PBEsol predicts that neutral Co on the Mo site (Co_Mo) in HfMoCo4 [#216] (cell size N_atoms = 24) has a density of states within about 0.4 eV of the Fermi level of 1.564 states/eV per atom, a spin polarisation near the Fermi level of -15.92 %, a net spin moment of the cell of 10.04 μB and a largest spin moment on one atom of 1.461 μB. r2SCAN+rVV10 gives TaCrMoC3 [#156] (with +1% equibiaxial strain applied parallel to (0001)) a density of states within about 0.4 eV of the Fermi level of 0.408 states/eV per atom, a spin polarisation near the Fermi level of 7.91 % and a largest spin moment on one atom of 2.035 μB. r²SCAN predicts that the neutral Al vacancy (V_Al) in MoAlB MAB phase [#63] (cell size N_atoms = 30) has a density of states within about 0.4 eV of the Fermi level of 0.228 states/eV per atom. TPSS gives O substituting for C in ScCrC2 [P63/mmc] (1 in 16) (remark: doubtful: the cell isn't fully relaxed) a density of states within about 0.4 eV of the Fermi level of 0.471 states/eV per atom, a spin polarisation near the Fermi level of 11.15 %, a net spin moment of the cell of 5.455 μB and a largest spin moment on one atom of 1.463 μB.